Computed values

PET-OMat-S (machine-learned potential) run on tetragonal SrAg2P [#119] (remark: without LO-TO splitting) finished: highest Γ-point phonon frequency = 285 cm⁻¹